Computed values

[r2SCAN ΔSCF on r2SCAN+rVV10 geometries] bare Si(100), with buckled dimers (p(2×2)), Si atom (bonded to 2 H and 2 N) of intact adsorbed SiH2(NHtBu)2, coverage 0.42 per nm² (remark: its lab check passed, but had no case like this; at best metastable, as a reacted form is lower): BE(Si 2p3/2) relative to E_vac of the surface prior to adsorption (single-line experimental calibration) = 106.47 eV, Si 2p3/2 BE shift from the substrate signal = 2.23 eV, initial-state contribution to the Si 2p3/2 core-level shift relative to the substrate peak = 0.92 eV, screening component of the substrate-referenced silicon 2p3/2 binding-energy shift = 1.31 eV
[PBEsol ΔSCF on r2SCAN+rVV10 geometries] p(2×2) asymmetric-dimer phase of clean Si0.5Ge0.5(100), Si atom (bonded to 3 C and N; one of 2 alike) of intact adsorbed SiMe3(NHSiMe3), coverage 0.82 per nm² (remark: its lab check passed, but had no case like this; one random arrangement of the alloy): BE(Si 2p3/2) relative to E_vac of the surface prior to adsorption (single-line experimental calibration) = 106.40 eV, Si 2p3/2 BE shift from the substrate signal = 2.11 eV